First-principles data

We ran r²SCAN+rVV10 on rhombohedral MgPSe$_3$(0001) deposited on cubic HfO$_2$(111) and found that its work of separation W$_{sep}$ is 0.427 J/m2, its minimum distance across the interface d$_{min}$ is 3.34 angstrom and its interface dipole is -0.569 eV.
We ran r²SCAN+rVV10 with HSE06 band edges on PtSe2 on MoSi2N4 and found that its conduction band offset of PtSe$_2$ with respect to MoSi$_2$N$_4$ is -0.497 eV.